Q: What does r2SCAN+rVV10 give for MnSb4S7 (C2/m)?
A: The compression modulus is 34 GPa.